DFT results

Task: estimate the r2SCAN+rVV10 result for a free-standing (-101) slab of monoclinic (P21/c) ZrO2 with 8 cation layers (1 H2O adsorbed on each surface per 35 Å² cell) (remark: not checked against measurements; sensitive to the arrangement of H).
Answer: magnitude of the vacuum-level offset between the two faces 0.00 eV and IP − IP_bare (each from the bulk valence band edge and averaged over both faces) 0.32 eV

Q: What does r2SCAN+rVV10 give for a free-standing (-111) slab of monoclinic (P21/c) Hf0.5Zr0.5O2 with 5 cation layers (cations ordered in alternating Hf and Zr planes, 2 H2O per surface, in-plane cell area 44 Å²) (remark: not checked against measurements; sensitive to the arrangement of H)?
A: The magnitude of the vacuum-level offset between the two faces is 0.05 eV and the IP − IP_bare (each from the bulk valence band edge and averaged over both faces) is -0.64 eV.

Q: What does PBEsol on r2SCAN+rVV10 geometries give for a free-standing (110) film of 8 cation layers cut from cubic (fluorite, Fm-3m) CeO2 (with 1 NH3 taken up on each face per 42 Å² cell) (remark: not checked against measurements; sensitive to the arrangement of H)?
A: The magnitude of the vacuum-level offset between the two faces is 0.00 eV.

Q: What does LDA on r2SCAN+rVV10 geometries give for an isolated slab with 3 metal-atom layers built from bulk P42/nmc HfO2 in the (101) orientation (hkl in the 3.6 × 3.6 × 5.2 Å cell setting, 4 H2O/45 Å² adsorbed on each face) (remark: not checked against measurements; it may have no barrier to the lower form; sensitive to the arrangement of H; only metastable)?
A: The magnitude of the vacuum-level offset between the two faces is 0.00 eV.

Task: estimate the r2SCAN+rVV10 result for an unsupported ultrathin film of alpha-phase Al2O3 (corundum, R-3c) consisting of 12 cation layers parallel to (10-10) (hkl in the 4.8 × 4.8 × 13.0 Å cell setting, 2 NH3/62 Å² adsorbed on each face) (remark: not checked against measurements; sensitive to the arrangement of H).
Answer: magnitude of the vacuum-level offset between the two faces 0.00 eV